Computed values

At the r2SCAN meta-GGA level, Rb2NaAuF6 (space group I4/m, No. 87) shows an electric field gradient Vzz at Rb of 2.64 ×10²¹ V/m², a Rb quadrupolar asymmetry parameter ηQ of 0.00, an absolute value of eQV_zz/h at the rubidium nucleus of 8.54 MHz, a highest ν_NQR(Rb) of 4.27 MHz, an electric field gradient Vzz at Na of -1.86 ×10²¹ V/m² and a Na quadrupolar asymmetry parameter ηQ of 0.00.

According to r2SCAN meta-GGA, La2Ni5Si4 (space group Fmmm, No. 69) has an electric field gradient Vzz at La of 14.3 ×10²¹ V/m², a La quadrupolar asymmetry parameter ηQ of 0.20, an absolute value of eQV_zz/h at the lanthanum nucleus of 71.0 MHz, a highest ν_NQR(La) of 15.2 MHz, an electric field gradient Vzz at Si of 3.17 ×10²¹ V/m² and a Si quadrupolar asymmetry parameter ηQ of 0.67.

According to r2SCAN meta-GGA, Ba11(CN2)2N6 (space group P42/mnm, No. 136) has an electric field gradient Vzz at C of -3.86 ×10²¹ V/m² and a C quadrupolar asymmetry parameter ηQ of 0.02.

At the r²SCAN+U level, MnTi3V2(PO4)6 (space group R3) shows an electric field gradient Vzz at Mn of 2.77 ×10²¹ V/m², a Mn quadrupolar asymmetry parameter ηQ of 0.00, an absolute value of eQV_zz/h at the manganese nucleus of 22.1 MHz and a highest ν_NQR(Mn) of 6.62 MHz.

At the r2SCAN meta-GGA level, LiCe(BH4)3Cl (space group I-43m) shows an electric field gradient Vzz at B of -0.57 ×10²¹ V/m², a B quadrupolar asymmetry parameter ηQ of 0.15, an absolute value of eQV_zz/h at the boron nucleus of 0.557 MHz, a highest ν_NQR(B) of 0.280 MHz, an electric field gradient Vzz at Cl of -1.85 ×10²¹ V/m² and a Cl quadrupolar asymmetry parameter ηQ of 0.00.

At the r2SCAN meta-GGA level, YCu6O8Cl (space group Fm-3m, No. 225) shows an electric field gradient Vzz at Cl of 0.43 ×10²¹ V/m², a Cl quadrupolar asymmetry parameter ηQ of 0.89, an absolute value of eQV_zz/h at the chlorine nucleus of 0.845 MHz, a highest ν_NQR(Cl) of 0.474 MHz, an electric field gradient Vzz at O of -12.4 ×10²¹ V/m² and an O quadrupolar asymmetry parameter ηQ of 0.26.

At the r²SCAN+U level, ZnFeSnO4 (space group P4122, No. 91) shows an electric field gradient Vzz at Zn of 1.81 ×10²¹ V/m², a Zn quadrupolar asymmetry parameter ηQ of 0.53, an absolute value of eQV_zz/h at the zinc nucleus of 5.34 MHz, a highest ν_NQR(Zn) of 1.53 MHz, an electric field gradient Vzz at Fe of 18.0 ×10²¹ V/m² and a Fe quadrupolar asymmetry parameter ηQ of 0.18.

According to r2SCAN meta-GGA, TiNi2Pd3 (space group Cmmm, No. 65) has an electric field gradient Vzz at Ti of 0.52 ×10²¹ V/m², a Ti quadrupolar asymmetry parameter ηQ of 0.64, an absolute value of eQV_zz/h at the titanium nucleus of 3.09 MHz, a highest ν_NQR(Ti) of 0.633 MHz, an electric field gradient Vzz at Ni of 1.11 ×10²¹ V/m² and a Ni quadrupolar asymmetry parameter ηQ of 0.59.

According to r²SCAN+rVV10, SnSbAsSe (space group R3m, No. 160) has an electric field gradient Vzz at As of -5.59 ×10²¹ V/m², an As quadrupolar asymmetry parameter ηQ of 0.00, an absolute value of eQV_zz/h at the arsenic nucleus of 42.1 MHz, a highest ν_NQR(As) of 21.0 MHz, an electric field gradient Vzz at Se of -1.93 ×10²¹ V/m² and a Se quadrupolar asymmetry parameter ηQ of 0.00.

According to r²SCAN+rVV10, InAlSe2 (space group P-1, No. 2) has an electric field gradient Vzz at In of 3.99 ×10²¹ V/m², an In quadrupolar asymmetry parameter ηQ of 0.87, an absolute value of eQV_zz/h at the indium nucleus of 74.4 MHz, a highest ν_NQR(In) of 11.6 MHz, an electric field gradient Vzz at Al of 0.62 ×10²¹ V/m² and an Al quadrupolar asymmetry parameter ηQ of 0.94.

At the r²SCAN+rVV10 level, C32H32ClN4O4Ru2 (space group I-4, No. 82) shows an electric field gradient Vzz at Cl of 11.4 ×10²¹ V/m², a Cl quadrupolar asymmetry parameter ηQ of 0.00, an absolute value of eQV_zz/h at the chlorine nucleus of 22.6 MHz and a highest ν_NQR(Cl) of 11.3 MHz.

At the r²SCAN+rVV10 level, C2H12N6O6S2Zn (space group Fdd2, No. 43) shows an electric field gradient Vzz at Zn of -2.68 ×10²¹ V/m², a Zn quadrupolar asymmetry parameter ηQ of 0.98, an absolute value of eQV_zz/h at the zinc nucleus of 7.92 MHz, a highest ν_NQR(Zn) of 2.10 MHz, an electric field gradient Vzz at C of 2.86 ×10²¹ V/m² and a C quadrupolar asymmetry parameter ηQ of 0.05.